DFT results

Si(001)-(2×1):H, reaction SiH3CH3(g) + H* → SiH2CH3* + H2(g) (exchange with a surface group; the two bonds swap partners) at a surface Ge atom next to Si, A_cell = 2.36 nm²
functional: HSE06-D3(BJ)//r²SCAN+rVV10 with a CCSD(T) cluster correction
remark: not checked against measurements; a state may be no true minimum
reaction energy ΔE_r before product desorption, referenced to the separated reactants: -0.38 eV
volatile by-product desorption energy: 0.03 eV

zincblende GaN with 16.7% Y cation substitution, zero pressure, one Ga40Y8N48 SQS
functional: r²SCAN+rVV10
remark: not checked against measurements
relative energy with respect to the wurtzite phase: 48.0 meV per formula unit

a-SiO2 with a surface OH coverage of 4.1 per nm², inhibitor layer of imidazole (bound by imidazole → imidazole*), in-plane cell area 1.45 nm²
functional: optB88-vdW//r²SCAN+rVV10
remark: r2SCAN+rVV10 missed its lab check on layers' densities and losses; one patch of a glass that a learned potential made; the slab has a lower form; this layer may not form
stepwise reaction energy per added molecule for a coverage increase from 0 to 0.7 molecules/nm²: -1.43 eV
stepwise reaction energy per added molecule for a coverage increase from 0.7 to 1.4 molecules/nm²: -1.02 eV
stepwise reaction energy per added molecule for a coverage increase from 1.4 to 2.1 molecules/nm²: -1.07 eV
stepwise reaction energy per added molecule for a coverage increase from 2.1 to 2.8 molecules/nm²: -1.13 eV
stepwise reaction energy per added molecule for a coverage increase from 2.8 to 3.4 molecules/nm²: -1.00 eV
stepwise reaction energy per added molecule for a coverage increase from 3.4 to 4.1 molecules/nm²: -1.02 eV

reaction of adsorbed NiCl with adsorbed H to give adsorbed Ni and adsorbed HCl on the Ni/Si-terminated (111) surface of NiSi
functional: r²SCAN+rVV10//rev-vdW-DF2
remark: the same calculation in rev-vdW-DF2 missed its lab check
ΔE‡ from the separately adsorbed reactants: 2.41 eV

non-crystalline In–Ga–Zn oxide with [In]:[Ga]:[Zn] = 2:2:1, In atom (bonded to 5 O; 3.54 Å from the defect) at interstitial H (charge +1; as a hydroxyl; nearest metals Ga at 2.4 Å, Zn at 2.6 Å, In at 2.7 Å, Ga at 2.8 Å and In at 2.9 Å)
functional: r2SCAN
remark: such values missed their lab check, which had only other elements; a learned potential made the glass
¹¹⁵In NMR quadrupolar coupling parameter C_Q: 325 MHz
asymmetry parameter η of the electric field gradient tensor: 0.65

substitutional fluorine impurity (F_O) in amorphous In-Ga-Zn-O of composition In:Ga:Zn = 1:4:1, site: O, original bonds: O–Ga 1.83 Å, O–Ga 1.92 Å, O–Ga 2.15 Å
functional: HSE06 (relaxed in HSE06)
remark: a learned potential made the glass; not checked against measurements; one site in one model
(+1/-1) transition level below the conduction band: -0.35 eV

a-InGaZnO4 at a low density of 5.24 g/cm³, O atom (bonded to 3 In and 1 Zn; 3.74 Å from the defect) at interstitial H (charge -1; as a hydroxyl; nearest metals Zn at 2.7 Å, In at 2.8 Å, Ga at 2.8 Å, In at 3.0 Å and Zn at 3.1 Å)
functional: LAK on r²SCAN geometries
remark: such values missed their lab check; a learned potential made the glass; metals trap two of the electrons, and in HSE06 such forms are almost never as stable as charge +1; includes a lasting rearrangement of the glass
oxygen-17 quadrupolar coupling C_Q: 2.63 MHz

hydroxylated monoclinic ZrO2(-111), with 4.5 bridging OH per nm², reaction O-H* + Mo(NtBu)2(NMe2)2 → O-Mo(NtBu)2(NMe2)* + HNMe2 (Mo(NtBu)2(NMe2)2 = bis(tert-butylimido)bis(dimethylamido)molybdenum), 1.33 nm² cell
functional: rev-vdW-DF2//r²SCAN+rVV10
remark: r2SCAN+rVV10 missed its lab check on barriers; a lower path may exist
saddle-point energy relative to the isolated reactants: -1.12 eV

V_N near the Si3N4/Al0.25Ga0.75N interface on the polar faces of Al0.25Ga0.75N, 3.4 Å into the amorphous Si3N4 from interface 1, the metal face, (0001), of Al0.25Ga0.75N against Si3N4, at a site bonded to 3 Si
functional: HSE06
remark: one site in one model
spin-only total magnetic moment of the supercell, charge state +1: 0.00 μB
minimum silicon–silicon separation across the vacancy in the +1 charge state: 2.63 angstrom

In2PtSr (space group No. 63), r²SCAN meta-GGA geometry, axes labelled b, c, a from longest to shortest
functional: PBEsol + Boltzmann transport with a constant mean free path
remark: the same calculation in r2SCAN missed its lab check
n_H(295 K) from the magnitude of the mean Hall coefficient: 2.93 ×10²² cm⁻³
Hall mobility per nanometre of carrier mean free path (T = 295 K): 1.19 cm²/(V s)

gas-phase reaction Mg(OiPr)2 → Mg(OH)(OiPr) + propene
functional: CCSD(T)//PBE0-D3(BJ)
remark: not checked against measurements
reaction enthalpy ΔH_r at T = 298 K: 55.8 kJ mol⁻¹

hydrogen interstitial defect in a-Ga-Zn-O, Ga/Zn = 5/1, number of atoms: 174, sample index: 3
functional: HSE06 (relaxed in HSE06)
remark: a learned potential made the glass; the activation energy is too high, to judge by measurements
E_m (long-range, from the deepest site), q = +1: 1.51 eV

Ir (space group No. 225), free-standing (110) nanofilm (thickness 1.09 nm), 8 atomic layers thick, top surface covered by an ordered fluorine overlayer at 9.5 atoms nm⁻², T = 300 K, current ∥ [1-10]
functional: PBEsol on rescaled r²SCAN geometries
remark: not checked against measurements; functionals differ widely on its moments; for the clean film: a lower magnetic state may have been missed
ballistic conductance ratio G/G_clean (same crystallographic direction): 0.808

unsupported (001) nanosheet comprising 6 cationic layers of t-HfO2 (P42/nmc), top and bottom surfaces each with 2 H2O added per 25 Å², Miller indices of the 3.6 × 3.6 × 5.2 Å cell
functional: PBEsol on r²SCAN+rVV10 geometries
remark: not checked against measurements; the film left that phase as it relaxed, and what it became depends on the search; sensitive to the arrangement of H
absolute value of the vacuum-level discontinuity across the film: 0.81 eV

a-SiC:H with 42 at.% H (modeled as Si40C44H60), one Ar atom, lowest-energy site in one cell, centered 2.85 Å from the nearest atom of the pristine glass, shortest contact Ar–H 2.86 Å
functional: r²SCAN+rVV10
remark: not checked against measurements; the glass is a bond-switching model
solution energy E_sol (gas-phase reference, negative = bound): -0.30 eV
change in zero-point energy on dissolution: 0.01 eV

monoclinic (P21/c) ZrO2 with Al on 12.5% of the cation sites and compensating vacancies on 3.12% of the O sites, with the dopants filling adjacent cation planes in turn, normal to the polar phase's a axis, stress-free, Zr28Al4O62 cell
functional: LDA
remark: not checked against measurements
average high-frequency dielectric constant ε_∞: 5.05

non-crystalline In–Ga–Zn oxide with [In]:[Ga]:[Zn] = 1:1:4, O atom (of a hydroxyl; neighbours Ga at 1.92 Å (which has 4 O), Zn at 2.09 Å (4 O), Zn at 2.14 Å (4 O); H at 1.004 Å; 1.0 Å from the defect) at interstitial H (charge +1; as a hydroxyl; nearest metals Ga at 2.5 Å, Zn at 2.5 Å, Zn at 2.5 Å, Zn at 2.6 Å and Zn at 2.9 Å)
functional: r2SCAN
remark: not checked against measurements; a learned potential made the glass; without the cell's charged background, about 0.2 eV higher per unit of positive charge; with the core hole its sign may differ
initial-state contribution to the O 1s binding energy shift from the average over O atoms in the defect-free film: 1.40 eV
change in the atom's initial-state O 1s binding energy on introducing the defect: 1.89 eV

hydroxyl-covered (0001) face of alpha-Al2O3 bearing 15.3 bridged OH groups per square nanometre, surface Al atom (bonded to 5 O; 1.3 Å below the adsorbate-free surface's top heavy atom) beside intact adsorbed SnBr4, adsorption density 0.73 nm⁻²
functional: PBEsol ΔSCF on r²SCAN+rVV10 geometries
remark: its lab check passed, but had no case like this; a bond of the surface opens
Al 2p3/2 relative binding energy (substrate line set to zero): 0.48 eV

gas-phase dissociation Rh(EtCp)(CO)⁻ → Rh(EtCp)⁻ + CO
functional: ωB97M-V//ωB97X-D3(BJ)
remark: not checked against measurements
reaction energy for dissociation at 0 K: 2.66 eV

(0001) face of ruthenium with 25% of its hcp hollows filled by oxygen in a 2×2 superstructure, surface Ru atom (bonded to 9 Ru, and to Cl of the adsorbate; 1.2 Å below the adsorbate-free surface's top heavy atom; one of 3 alike) beside reacted SiCl4 (split into Cl2Si (on O and Ru) and 2 × Cl (on Ru)), adsorption density 0.99 nm⁻²
functional: r²SCAN+rVV10
remark: other products may be lower
smallest bond length d(Ru–Ru): 2.56 angstrom
Ru-Ru bond length (max): 2.72 angstrom
bond length between surface Ru and adsorbate Cl: 2.45 angstrom

gaseous NO2, name: nitrogen dioxide
functional: ωB97X-D3(BJ)
N partial atomic charge (Hirshfeld): 0.20 e
Hirshfeld (stockholder) charge of each O atom: -0.10 e
Hirshfeld atomic spin population of nitrogen: 0.43
Hirshfeld spin population per O atom: 0.28

(2×1)-reconstructed Si(100) surface with each dimer atom capped by a single Cl, etch step (*O)(*Si)(*SiCl)SiCl + HCl(g) → (*Si)(*SiCl)SiCl2···*OH (HCl adding across the Si-O back bond; O inserted in one of its back bonds), A_cell = 1.18 nm²
functional: r²SCAN+rVV10
remark: so low a frequency is only rough
lower bound on the imaginary frequency of the transition state: 150 cm^-1

reaction GaCl(OH2)⁺(g) → GaCl(g) + H2O⁺(g)
functional: ωB97M-V//ωB97X-D3(BJ)
remark: not checked against measurements
reaction energy for dissociation at 0 K: 4.11 eV

β-Pd3Mg
functional: r2SCAN
remark: not checked against measurements
total Fermi surface area, summed over both spins: 37.1 Å⁻²
mean Fermi velocity v_F: 6.22 ×10⁵ m/s
electronic density of states at the Fermi energy, N(E_F): 0.909 states/(eV atom)

CpH adsorbed on Mo(111)
functional: rev-vdW-DF2
remark: this method missed its lab check on binding energies
harmonic Gibbs free energy of adsorption at 10 Pa and 200 °C: -1.00 eV
harmonic Gibbs free energy of adsorption at 10 Pa and 300 °C: -0.72 eV
harmonic Gibbs free energy of adsorption at 10 Pa and 400 °C: -0.44 eV

V_N near the SiO2/GaN interface on the polar faces of GaN, depth 1.3 Å in GaN, interface 1 = Ga-polar (0001) GaN meeting SiO2, 4 Ga nearest neighbours
functional: HSE06
remark: one site in one model; the defect moves or rebonds away from this site
spin-only total magnetic moment of the supercell, charge state +3: 0.00 μB
minimum gallium–gallium separation across the vacancy in the +3 charge state: 3.10 angstrom

amorphous MoO3 slab with a surface OH density of 4.1 per nm², modeling the native oxide on molybdenum, reaction [C4H9O3P]H* + HfCl4 → [C4H9O3P]HfCl3* + HCl at a full inhibitor layer of butylphosphonic acid (bound by BuPO3H2 + OH* → PC4H10O3* + H2O; 3.4 per nm²), in-plane cell area 1.46 nm²
functional: HSE06-D3(BJ)//r²SCAN+rVV10
remark: not checked against measurements; a chelated product may be lower; one patch of a glass that a learned potential made
ΔE_rxn (separated reactants → adsorbed products): -1.26 eV
E(separated products) − E(separated reactants): -1.09 eV

the gas-phase reaction Al(NMe2)2(OH) → Al(NMe2)2 + OH
functional: a collision-limit estimate on r²SCAN-D4//PBE0-D3(BJ)
remark: not checked against measurements
log10 of the upper-bound first-order rate constant (s⁻¹) in the high-pressure limit at 200 °C: -39.2
log10 of the upper-bound first-order rate constant (s⁻¹) in the high-pressure limit at 300 °C: -29.2
log10 of the upper-bound first-order rate constant (s⁻¹) in the high-pressure limit at 400 °C: -22.3

bixbyite In2O3 (space group No. 206), Co_In center, charge +1, spin 1/2, on the In site with 6 O at a mean 2.18 Å, about S6 symmetry, nucleus: Co with 6 O at 1.94 Å, part of the defect and with the most spin
functional: r²SCAN on HSE06 geometries
remark: transition-metal guests' couplings missed their lab check; the orbital term is left out, and may be large; in a test radical the isotropic part was over 25% off the all-electron value
A_iso(⁵⁹Co): -85.6 MHz
axial hyperfine interaction constant b for Co-59 (A∥ = a + 2b): 91.9 MHz

water-induced Ga–P bond scission in aqueous Ga(OH)2(H2O)-PH2 (a molecular model of GaP), pure-water hydrolysis, 4 explicit water molecules added
functional: LC-ωPBE-D3(BJ)/SMD//B3LYP-D4
remark: this method missed its lab check; the metal has fewer neighbors than in many solids, so may react far more easily than its film; the metal may hold too few waters; ωB97M-V's barriers on metals are below measured ones
ΔG‡ at 25 °C (maximum rise in G from the reactants or any prior minimum): 60.3 kJ mol⁻¹
log10 of the Eyring rate constant per bond (s⁻¹) in pure water at 25 °C: 2.2

bare W(110), inhibitor layer of hexamethyldisilazane (bound by SiMe3(NHSiMe3) → Si2C6H18N* + ½ H2), 1.48 nm² cell
functional: r²SCAN+rVV10
remark: this method missed its lab check on layers' densities and losses; a molecule has in effect broken
coverage at saturation, defined by site exhaustion or by further molecules gaining over 0.9 eV less than the first: 2.0 molecules per nm²

wurtzite BeO (space group No. 186), Li_i center, charge state +1, free-carrier scattering neglected, directionally averaged
functional: r²SCAN + T-matrix and Boltzmann transport
remark: this method missed its lab check on dopants that give free carriers; the defect's scattering is probably a little low
defect concentration for a 10% reduction in lattice thermal conductivity at 300 K: 1.5e+19 cm⁻³
defect concentration for a 50% reduction in lattice thermal conductivity at 300 K: 2.9e+20 cm⁻³